| formula | symmetry | case | method | result |
|---|---|---|---|---|
| Al11Co7Ge | P1 | close pair | HSE06 | density of states within about 0.4 eV of the Fermi energy 0.197 states/eV per atom |
| NiIrCaP2 | I-4m2 | tellurium-for-phosphorus substitution (Te_P), 1 in 10 | LDA | density of states within about 0.4 eV of the Fermi energy 0.482 states/eV per atom |
| CrB-type YSi | Cmcm | As substituting for Si, 1 in 16 | HSEsol | density of states within about 0.4 eV of the Fermi energy 0.408 states/eV per atom |
| Cd4Ge4As3P5 | Cm | - | r2SCAN | density of states within about 0.4 eV of the Fermi energy 0.219 states/eV per atom |
| ScSe (scandium monoselenide) | P-6m2 | bromine-for-selenium substitution (Br_Se), 1 in 18 | r2SCAN | density of states within about 0.4 eV of the Fermi energy 0.996 states/eV per atom |
| AlNiPtLa | R3m | - | r²SCAN+SOC | density of states within about 0.4 eV of the Fermi energy 0.554 states/eV per atom |
| Y6Ge2Se3S | P-1 | neutral S-on-Ge antisite, 36-atom cell | HSE06 | density of states within about 0.4 eV of the Fermi energy 0.271 states/eV per atom |
| Pt3Fe | P4/mmm | gold-for-iron substitution (Au_Fe), 1 in 8 | r2SCAN | density of states within about 0.4 eV of the Fermi energy 0.756 states/eV per atom; spin polarization near the Fermi level -0.55 %; net spin magnetisation per cell 5.272 μ_B; highest spin magnetic moment among all atomic sites 3.624 μ_B |